First-principles data

Calculations on CHCHC on the (111) surface of rhodium precovered with 2.0 CN species per nm² (simulation cell of 1.01 nm² in the surface plane) with rev-vdW-DF2 yield a d_min(C–Rh), adsorbate C to surface Rh of 1.93 angstrom, a C–C bond distance in the adsorbate of 1.43 angstrom and a d(C–H) in the adsorbate of 1.10 angstrom.